Compound	Symmetry	Functional	net magnetization [μ_B/atom]
rhombohedral EuOs12C6	R-3m	PBE+U	0.36